According to PBEsol on HSE06 geometries, a C substitutional on O paired with an Y substitutional on Zr in monoclinic zirconium(IV) oxide [P21/c] (charge 0, spin 1/2, on the O site with 3 Zr at a mean 2.09 Å, about C1 symmetry, nucleus: Zr with 7 O at 2.07 to 2.26 Å, 3.12 Å from the atom with the most spin) has a ⁹¹Zr quadrupole coupling constant CQ of -40.5 MHz and a Voronoi spin population of the atom of 0.012 electrons.
At the r²SCAN on HSE06 geometries level, a La substitutional on Zr paired with a Si substitutional on Hf in hafnium zirconate (HfZrO4) [Pc] (polar orthorhombic phase, Hf and Zr in alternate (001) planes, charge 0, spin 1/2, about C1 symmetry, nucleus: Zr with 7 O at 2.03 to 2.41 Å, 2.05 Å from the atom with the most spin) (remark: a lower, rearranged state exists; the sign means little, as η is near 1) shows a ⁹¹Zr quadrupole coupling constant CQ of -29.8 MHz.